We ran PBEsol on NaLiCO3 in C2/m and found that its average distance from Na to its 6 nearest neighbors is 2.334 angstrom and its average distance from Li to its 6 nearest neighbors is 2.357 angstrom.